First-principles data

crystal, space group, case, theory, remark, result
CdHg5Se2Te4, Cm, under 3 GPa, MACE-MPA-0 (machine-learned potential), without LO-TO splitting, top optical phonon 161 cm⁻¹
MgZnAl4O8, R3m, -, HSE, -, calculated band gap 5.8 eV
Sr2AuN, R-3m, -, HLE16, -, mean electron mass 0.27 electron masses
half-Heusler MgAuSn, -, -, HSE, without LO-TO splitting, top optical phonon 207 cm⁻¹
Ca2BiI, R-3m, -, r²SCAN, -, lattice constant a 4.689 Å; lattice constant c 22.70 Å; density 4.796 g/cm³; mean distance to the nearest neighbour 3.224 Å
KAgTiF6, P312, -, AM05, -, volume 18 Å³ per atom
RbCsIn2Se4, P-6m2, -, PET-OMAD-S (machine-learned potential), -, lowest optical phonon at the zone centre (negative if imaginary) 31.71 cm⁻¹
Ag2AlBSe4, I-4, -, PET-OMAD-S (machine-learned potential), doubtful: the cell and its end members may not have kept one structure, energy of mixing from AgAlSe2 and AgBSe2 in the I-42d structure 8.223 meV/atom